Relaxed structures from a DFT study of these cases:
- a Ga dangling bond (backed by three N) with added SH near the interface of HfO2 on GaN(0001)
- a Ga dangling bond (backed by three N) near the interface of HfO2 on GaN(0001)

They can include metastable forms and reference structures, such as a clean host or a free molecule. Learned potentials proposed many of the starting structures, and made any amorphous part.

A periodic cell (Ga75H4Hf36N75O73S, charge +1, net moment 1 μB), relaxed in HSE06:
264
Lattice="11.4785 0 0 -0.4415 11.47 0 0.3635 -0.1144 23.3649" pbc="T T T"
N 6.717 0.427 0.098
N 8.942 2.602 0.076
N 5.777 3.373 0.079
N 2.562 3.98 0.115
N 10.972 4.726 0.149
N 4.886 6.386 0.122
N 10.247 7.877 0.104
N 0.989 10.258 0.12
N 0.566 1.59 0.183
N 1.832 7.028 0.154
N 6.996 8.64 0.214
N 4.161 9.347 0.226
N 8.007 5.64 0.272
N 9.326 10.929 0.34
N 3.662 0.981 0.364
Ga 4.369 4.568 0.72
Ga 0.551 8.434 0.707
Ga 8.815 9.08 0.731
Ga 8.482 0.846 0.792
Ga 10.727 2.911 0.814
Ga 7.545 3.79 0.779
Ga 1.257 5.263 0.804
Ga 9.832 6.113 0.826
Ga 2.791 10.599 0.767
Ga 5.385 1.625 0.879
Ga 2.242 2.203 0.896
Ga 6.631 6.862 0.946
Ga 3.548 7.607 0.901
Ga 5.839 10.085 0.85
Ga -0.34 11.387 0.993
N 4.444 4.573 2.717
N 0.514 8.394 2.711
N 8.882 9.136 2.73
N 8.469 0.764 2.757
N 5.377 1.542 2.808
N 2.268 2.257 2.83
N 10.676 3.002 2.785
N 7.575 3.814 2.752
N 1.358 5.316 2.763
N 9.778 6.101 2.78
N 6.665 6.856 2.849
N 3.579 7.62 2.823
N 5.826 9.977 2.802
N 2.731 10.669 2.76
N -0.374 11.417 2.888
Ga 6.712 0.276 3.426
Ga 3.608 0.98 3.405
Ga 8.902 2.537 3.406
Ga 5.797 3.336 3.392
Ga 2.698 4.058 3.398
Ga 11.085 4.799 3.403
Ga 8.02 5.587 3.42
Ga 4.888 6.332 3.423
Ga 1.797 7.103 3.394
Ga 10.226 7.895 3.377
Ga 7.13 8.665 3.407
Ga 4.057 9.419 3.4
Ga 0.984 10.142 3.419
Ga 9.309 10.914 3.409
Ga 0.505 1.75 3.458
N 5.809 3.31 5.349
N 6.706 0.241 5.371
N 3.607 0.99 5.358
N 0.503 1.76 5.401
N 8.903 2.527 5.372
N 2.712 4.061 5.36
N 11.097 4.812 5.369
N 8.015 5.588 5.373
N 4.913 6.349 5.371
N 1.821 7.107 5.358
N 10.222 7.884 5.354
N 7.133 8.646 5.368
N 4.049 9.404 5.359
N 0.96 10.161 5.375
N 9.328 10.926 5.367
Ga 8.466 0.739 6.004
Ga 5.375 1.513 5.964
Ga 2.281 2.267 5.976
Ga 10.663 3.038 6.022
Ga 7.577 3.802 5.989
Ga 4.479 4.569 5.986
Ga 1.383 5.328 5.994
Ga 9.784 6.097 5.987
Ga 6.68 6.864 5.989
Ga 3.588 7.626 5.987
Ga 0.507 8.382 5.993
Ga 8.895 9.149 6.004
Ga 5.809 9.922 5.987
Ga 2.729 10.676 5.988
Ga 11.1 11.435 5.984
N 11.542 -0.019 7.945
N 5.39 1.495 7.908
N 2.286 2.266 7.926
N 7.588 3.796 7.946
N 4.494 4.567 7.934
N 5.804 9.914 7.94
N 2.726 10.679 7.938
N 8.472 0.724 7.964
N 10.675 3.039 8
N 1.389 5.329 7.966
N 9.782 6.088 7.954
N 6.678 6.864 7.956
N 3.591 7.624 7.955
N 0.511 8.385 7.953
N 8.897 9.152 7.976
Ga 3.627 1.001 8.534
Ga 5.811 3.272 8.532
Ga 2.734 4.043 8.538
Ga 0.954 10.185 8.545
Ga 6.694 0.218 8.573
Ga 0.54 1.748 8.583
Ga 8.896 2.505 8.573
Ga 11.105 4.837 8.611
Ga 8.006 5.592 8.564
Ga 4.909 6.349 8.586
Ga 1.834 7.115 8.584
Ga 10.226 7.868 8.566
Ga 7.113 8.65 8.585
Ga 4.046 9.409 8.582
Ga 9.36 10.935 8.607
N 6.707 0.201 10.521
N 3.652 1.01 10.463
N 8.897 2.48 10.549
N 5.821 3.253 10.464
N 2.765 4.033 10.478
N 7.99 5.592 10.526
N 10.234 7.862 10.527
N 4.035 9.416 10.542
N 0.949 10.201 10.485
N 0.569 1.757 10.561
N 11.115 4.848 10.63
N 4.884 6.349 10.56
N 1.814 7.112 10.572
N 7.104 8.662 10.553
N 9.381 10.923 10.61
Ga 7.554 3.785 11.045
Ga 2.373 2.265 11.123
Ga 10.679 3.02 11.059
Ga 4.525 4.521 11.117
Ga 1.475 5.279 11.123
Ga 6.661 6.88 11.147
Ga 0.508 8.448 11.077
Ga 8.886 9.119 11.087
Ga 2.718 10.722 11.084
Ga 11.6 -0.022 11.249
Ga 8.439 0.675 11.166
Ga 5.403 1.488 11.165
Ga 9.73 6.115 11.214
Ga 3.575 7.656 11.182
Ga 5.771 9.945 11.248
O 10.599 2.803 12.908
O 7.529 3.731 12.917
O 4.783 4.221 12.949
O 2.04 5.281 12.939
O 2.505 11.038 12.867
O 5.39 1.255 12.973
O 2.498 2.396 13.02
O 9.322 6.344 13.027
O 6.42 6.916 12.996
O 0.619 8.64 12.971
O 0.324 0.074 13.119
O 8.321 0.625 13.083
O 3.376 7.891 13.066
O 5.701 9.909 13.1
H 10.36 8.832 13.338
S 9.005 8.723 13.387
Hf 8.817 2.495 13.895
Hf 1.54 7.059 13.894
Hf 0.683 1.933 13.98
Hf 6.396 5.102 14.096
Hf 3.919 0.849 14.173
Hf 5.111 8.055 14.196
Hf 3.312 4.342 14.334
Hf 1.253 10.225 14.364
O 4.68 6.056 14.599
Hf 6.851 11.131 14.617
O 11.416 6.04 14.69
O 9.013 4.138 15.028
O 1.865 0.805 15.145
Hf 9.419 6.242 15.082
O 6.678 9.078 15.079
O 1.459 3.429 15.178
O 3.106 10.484 15.167
O 10.45 1.845 15.345
O 2.402 5.923 15.413
O 7.736 1.749 15.491
O 3.95 2.548 15.452
O 7.42 6.311 15.549
O 1.452 8.314 15.462
O 5.568 0.414 15.572
O 6.005 4.109 15.786
O 11.299 10.164 15.789
O 8.504 10.764 15.87
O 4.25 8.394 16.128
Hf 0.684 4.964 16.319
O 9.658 7.948 16.321
Hf 10.71 0.199 16.678
Hf 6.01 2.244 16.729
Hf 7.795 8.92 16.71
Hf 9.366 3.161 16.889
O 9.969 5.302 16.859
Hf 4.19 10.397 16.885
Hf 2.956 7.13 17.017
Hf 2.522 2.231 17.061
Hf -0.007 8.609 17.209
O 6.212 10.201 17.219
O 2.418 4.367 17.348
O 4.635 5.874 17.313
Hf 6.656 5.486 17.426
O 0.832 1.229 17.541
O 0.739 6.616 17.478
O 7.54 3.483 17.572
O 11.356 3.628 17.598
O 3.548 0.539 17.715
O 6.881 7.521 17.901
O 2.049 8.916 17.876
O 9.789 1.469 18.019
O 4.414 2.847 18.105
O 10.607 10.23 18.19
O 6.119 0.963 18.381
O 8.179 9.596 18.698
Hf 3.811 4.747 18.806
O 8.411 5.844 18.824
Hf 10.373 5.656 18.876
O 4.394 9.906 18.891
O 3.053 6.73 19.077
O 10.525 7.677 19.124
Hf 11.516 2.285 19.194
O 5.855 4.868 19.246
Hf 6.367 10.605 19.223
O 2.107 2.767 19.316
Hf 4.336 1.159 19.636
O 10.073 3.751 19.644
Hf 7.861 7.61 19.738
Hf 2.841 8.939 19.737
Hf 9.637 10.5 19.965
O 11.402 0.579 20.297
O 2.323 10.718 20.389
O 8.357 0.193 20.458
O 6.413 8.935 20.461
O 5.546 2.528 20.701
O 5.713 0.095 20.778
O 1.351 5.137 20.78
O 1.357 7.918 20.881
O 3.894 4.715 20.956
O 9.036 8.738 20.979
O 10.061 5.922 21.064
O 3.994 7.93 21.132
Hf 6.143 4.427 21.161
O 6.868 6.475 21.187
O 2.946 1.504 21.318
O 11.662 2.857 21.29
O 7.927 3.444 21.28
Hf 10.843 7.85 21.302
O 11.135 9.892 21.269
Hf 2.126 3.36 21.442
Hf 2.633 6.451 21.449
Hf 7.097 1.381 21.528
Hf 1.427 -0.035 21.627
Hf 9.992 3.945 21.679
Hf 5.758 8.036 22.093
H 8.266 5.764 22.648
H 3.98 0.971 22.713
H 9.799 10.808 22.697

A periodic cell (Ga75H4Hf36N75O73S, charge +2), relaxed in HSE06:
264
Lattice="11.4785 0 0 -0.4415 11.47 0 0.3635 -0.1144 23.3649" pbc="T T T"
N 6.712 0.436 0.095
N 8.94 2.61 0.07
N 5.774 3.386 0.071
N 2.558 3.989 0.115
N 10.97 4.727 0.142
N 4.877 6.398 0.134
N 10.243 7.884 0.111
N 0.986 10.262 0.122
N 0.566 1.6 0.179
N 1.824 7.031 0.171
N 6.994 8.65 0.217
N 4.154 9.354 0.23
N 8.002 5.648 0.273
N 9.322 10.937 0.342
N 3.66 0.989 0.366
Ga 4.365 4.577 0.725
Ga 0.545 8.441 0.717
Ga 8.812 9.089 0.739
Ga 8.478 0.854 0.79
Ga 10.724 2.916 0.816
Ga 7.543 3.799 0.777
Ga 1.249 5.265 0.814
Ga 9.829 6.116 0.825
Ga 2.786 10.609 0.773
Ga 5.382 1.636 0.878
Ga 2.24 2.208 0.9
Ga 6.63 6.87 0.95
Ga 3.54 7.613 0.917
Ga 5.837 10.096 0.855
Ga -0.345 11.398 0.991
N 7.572 3.821 2.75
N 4.442 4.58 2.719
N 0.511 8.401 2.717
N 8.879 9.144 2.736
N 8.465 0.772 2.756
N 5.375 1.551 2.806
N 2.266 2.265 2.833
N 10.673 3.008 2.785
N 1.354 5.32 2.77
N 9.776 6.107 2.781
N 3.575 7.628 2.833
N 5.822 9.986 2.804
N 2.728 10.677 2.762
N 6.662 6.863 2.853
N -0.377 11.425 2.886
Ga 6.709 0.285 3.425
Ga 3.607 0.988 3.405
Ga 8.899 2.544 3.404
Ga 5.796 3.343 3.392
Ga 2.696 4.063 3.401
Ga 11.081 4.804 3.405
Ga 8.018 5.593 3.419
Ga 4.886 6.338 3.425
Ga 1.793 7.109 3.396
Ga 10.222 7.901 3.378
Ga 7.126 8.673 3.408
Ga 4.053 9.428 3.402
Ga 0.981 10.152 3.419
Ga 9.307 10.923 3.407
Ga 0.502 1.757 3.458
N 6.703 0.249 5.371
N 3.607 0.998 5.358
N 0.501 1.766 5.401
N 8.9 2.534 5.373
N 5.808 3.316 5.35
N 2.711 4.066 5.363
N 11.095 4.817 5.373
N 8.013 5.594 5.375
N 4.911 6.354 5.373
N 1.82 7.112 5.359
N 10.218 7.891 5.359
N 7.129 8.653 5.371
N 4.046 9.411 5.361
N 0.958 10.171 5.375
N 9.326 10.935 5.368
Ga 11.539 -0.027 5.98
Ga 8.461 0.747 6.001
Ga 5.374 1.521 5.964
Ga 2.28 2.272 5.973
Ga 10.66 3.041 6.019
Ga 7.575 3.808 5.987
Ga 4.479 4.574 5.986
Ga 1.383 5.333 5.988
Ga 9.781 6.101 5.98
Ga 6.677 6.869 5.985
Ga 3.588 7.633 5.984
Ga 0.509 8.391 5.983
Ga 8.889 9.16 5.996
Ga 5.805 9.932 5.983
Ga 2.728 10.685 5.985
N 11.54 -0.013 7.947
N 5.39 1.504 7.912
N 2.284 2.269 7.925
N 4.495 4.571 7.936
N 0.517 8.394 7.945
N 5.799 9.924 7.939
N 2.726 10.687 7.937
N 8.468 0.733 7.966
N 10.673 3.041 8.002
N 7.589 3.803 7.95
N 1.391 5.333 7.964
N 9.781 6.094 7.959
N 6.675 6.867 7.958
N 3.592 7.63 7.954
N 8.89 9.164 7.979
Ga 3.627 1.008 8.531
Ga 5.813 3.277 8.535
Ga 2.735 4.045 8.531
Ga 10.233 7.884 8.524
Ga 0.956 10.194 8.538
Ga 6.691 0.225 8.575
Ga 0.541 1.753 8.581
Ga 8.893 2.511 8.575
Ga 11.111 4.833 8.588
Ga 8.001 5.595 8.554
Ga 4.904 6.353 8.581
Ga 1.835 7.12 8.573
Ga 7.101 8.657 8.568
Ga 4.043 9.416 8.578
Ga 9.357 10.951 8.595
N 6.706 0.207 10.526
N 3.653 1.017 10.461
N 5.831 3.263 10.472
N 2.765 4.034 10.472
N 7.997 5.603 10.54
N 10.243 7.888 10.497
N 7.092 8.666 10.548
N 4.034 9.421 10.54
N 0.951 10.209 10.479
N 0.567 1.761 10.565
N 8.894 2.483 10.556
N 11.116 4.85 10.631
N 4.88 6.352 10.562
N 1.812 7.116 10.564
N 9.376 10.933 10.623
Ga 8.876 9.134 10.993
Ga 2.373 2.268 11.121
Ga 10.676 3.017 11.062
Ga 7.561 3.788 11.064
Ga 4.522 4.521 11.112
Ga 1.482 5.283 11.109
Ga 9.753 6.136 11.085
Ga 6.646 6.884 11.141
Ga 0.524 8.46 11.069
Ga 2.72 10.73 11.08
Ga 11.606 -0.02 11.249
Ga 8.43 0.684 11.183
Ga 5.4 1.496 11.166
Ga 3.571 7.663 11.177
Ga 5.761 9.958 11.253
O 10.594 2.799 12.911
O 7.583 3.781 12.943
O 4.778 4.21 12.945
O 2.028 5.269 12.923
O 2.499 11.034 12.864
O 5.385 1.27 12.973
O 2.5 2.392 13.021
O 9.352 6.697 12.999
O 6.468 6.919 12.999
O 0.594 8.62 12.968
O 0.311 0.049 13.117
O 8.319 0.615 13.106
O 3.367 7.891 13.059
O 5.689 9.916 13.106
S 9.058 8.285 13.293
H 10.366 8.703 13.345
Hf 8.831 2.483 13.925
Hf 1.54 7.042 13.885
Hf 0.672 1.909 13.977
Hf 6.354 5.098 14.098
Hf 3.914 0.85 14.168
Hf 5.114 8.069 14.189
Hf 3.281 4.309 14.314
Hf 1.26 10.209 14.363
O 4.67 6.075 14.579
O 11.379 6.024 14.671
Hf 6.846 11.129 14.653
O 6.729 9.059 15.045
O 1.848 0.783 15.144
O 9.091 4.112 15.07
O 1.453 3.416 15.155
Hf 9.438 6.193 15.245
O 3.109 10.482 15.162
O 10.457 1.796 15.333
O 2.392 5.89 15.395
O 1.489 8.293 15.447
O 7.755 1.748 15.533
O 3.931 2.545 15.454
O 7.436 6.277 15.535
O 5.559 0.432 15.57
O 6.002 4.103 15.787
O 11.302 10.111 15.786
O 8.532 10.732 15.835
O 4.273 8.398 16.11
Hf 0.69 4.929 16.326
O 9.653 7.911 16.388
Hf 10.744 0.168 16.672
Hf 5.995 2.247 16.742
Hf 7.796 8.924 16.716
Hf 9.36 3.107 16.934
O 9.986 5.275 16.94
Hf 4.185 10.401 16.882
Hf 2.963 7.125 16.984
Hf 2.509 2.22 17.073
Hf 0.025 8.594 17.245
O 6.219 10.229 17.178
O 4.624 5.853 17.291
O 2.405 4.358 17.356
Hf 6.633 5.477 17.438
O 0.76 6.604 17.444
O 11.388 3.515 17.516
O 0.853 1.157 17.561
O 7.532 3.495 17.592
O 3.56 0.544 17.715
O 6.852 7.519 17.882
O 2.062 8.92 17.86
O 9.789 1.415 18.023
O 4.415 2.86 18.106
O 10.594 10.208 18.193
O 6.121 0.971 18.383
O 8.153 9.599 18.697
Hf 3.794 4.759 18.815
Hf 10.374 5.695 18.94
O 8.422 5.895 18.854
O 4.407 9.879 18.871
O 3.058 6.742 19.045
O 10.652 7.693 19.14
Hf 11.531 2.262 19.186
Hf 6.354 10.621 19.214
O 2.118 2.735 19.304
O 5.844 4.894 19.253
Hf 4.325 1.186 19.642
O 10.091 3.746 19.603
Hf 2.853 8.92 19.731
Hf 7.782 7.63 19.751
Hf 9.628 10.499 19.961
O 11.403 0.569 20.297
O 2.322 10.697 20.388
O 8.348 0.19 20.457
O 6.383 8.966 20.486
O 5.544 2.539 20.697
O 1.382 5.127 20.748
O 5.7 0.106 20.768
O 1.375 7.918 20.907
O 9.036 8.708 20.937
O 3.901 4.711 20.964
O 10.093 5.911 21.076
O 3.996 7.904 21.126
Hf 6.138 4.432 21.173
O 6.842 6.486 21.202
O 2.946 1.501 21.317
O 11.662 2.857 21.273
O 7.93 3.447 21.267
Hf 10.855 7.862 21.314
O 11.112 9.896 21.288
Hf 7.091 1.382 21.525
Hf 2.126 3.357 21.456
Hf 2.635 6.448 21.481
Hf 1.433 -0.049 21.627
Hf 9.993 3.926 21.669
Hf 5.739 8.052 22.122
H 8.266 5.771 22.649
H 3.977 0.976 22.715
H 9.797 10.815 22.699
